Calculated properties

[r2SCAN meta-GGA] B15 H2 La3 (space group #139): modulus of rigidity = 108 GPa, elastic modulus (E) = 260 GPa
[r2SCAN meta-GGA] B2 N2 Sc1 Ti2 (space group #166): modulus of rigidity = 218 GPa, elastic modulus (E) = 510 GPa
[r2SCAN meta-GGA] C6 Hf5 Ta1 (space group #12): modulus of rigidity = 211 GPa, elastic modulus (E) = 498 GPa
[r2SCAN meta-GGA] Li2 Ni9 O16 Si3 (space group #8): modulus of rigidity = 100 GPa, elastic modulus (E) = 258 GPa
[r2SCAN meta-GGA] As2 Cd1 Ge4 (space group #141): modulus of rigidity = 34 GPa, elastic modulus (E) = 86 GPa
[r2SCAN meta-GGA] Al3 Ge3 Y1 (space group #148): modulus of rigidity = 44 GPa, elastic modulus (E) = 108 GPa
[r2SCAN meta-GGA] LiAuGe2Cl6 (space group R-3): modulus of rigidity = 4 GPa, elastic modulus (E) = 10 GPa
[r2SCAN+rVV10] Sc3Te2Se (space group I4/mmm): modulus of rigidity = 25 GPa, elastic modulus (E) = 66 GPa
[r2SCAN+rVV10] Sc2 Sn3 Te6 (space group #12): modulus of rigidity = 27 GPa, elastic modulus (E) = 67 GPa
[r2SCAN+U] CuPt3O4 (space group Cmmm): modulus of rigidity = 45 GPa, elastic modulus (E) = 125 GPa
[r2SCAN+U] O'3-NaNiO2 (space group #12): modulus of rigidity = 81 GPa, elastic modulus (E) = 199 GPa
[r2SCAN meta-GGA] AlTi7N8 (space group P4/mmm): modulus of rigidity = 203 GPa, elastic modulus (E) = 495 GPa
[r2SCAN meta-GGA] H4 Ni1 Sr2 (space group #62): modulus of rigidity = 33 GPa, elastic modulus (E) = 80 GPa
[r2SCAN+rVV10] In3 Ir1 (space group #136): modulus of rigidity = 56 GPa, elastic modulus (E) = 141 GPa
[r2SCAN meta-GGA] Fe4Co3 (space group I4/mmm): modulus of rigidity = 109 GPa, elastic modulus (E) = 277 GPa
[r2SCAN meta-GGA] ordered Cs0.5Rb0.5Bi (space group #14): modulus of rigidity = 5 GPa, elastic modulus (E) = 13 GPa